Simulation summary

## HgTl₄Br₆ [P4/mnc]
r²SCAN+rVV10 results
E_form: -0.9 eV/atom

## Ga₃Pt₈La₃ [C2/m]
r2SCAN meta-GGA results
E_form: -1.1 eV/atom

## MnCrScC₂ [C2/m]
r2SCAN meta-GGA results
E_form: -0.2 eV/atom

## PuK₆Br₈ [R3̄]
r²SCAN+rVV10 results
E_form: -1.9 eV/atom

## Ca3LuSb3 [Cc]
r²SCAN+rVV10 results
E_form: -1.2 eV/atom

## Mg15Bi [P-6m2]
r2SCAN meta-GGA results
E_form: 0.0 eV/atom

## TiYBO₅ [C2/c]
r2SCAN meta-GGA results
E_form: -3.3 eV/atom

## Sr₄N₂Se [Cmcm]
r2SCAN meta-GGA results
E_form: -1.1 eV/atom